Calculated properties

With r2SCAN, we obtain for tetragonal CuErAs2 [P4/nmm] (remark: 4f moments left out) a magnetization M of 0.0 Bohr magnetons per atom.

With PBE, we obtain for tetragonal In5Hg5Sb6Te4 [P-4m2] a magnetization M of 0.0 Bohr magnetons per atom.

With r2SCAN+U, we obtain for double perovskite MoNiBa2O6 a magnetization M of 0.0 Bohr magnetons per atom.

Calculations on monoclinic GeSi7C8 [Pm] with r2SCAN yield a magnetization M of 0.0 Bohr magnetons per atom.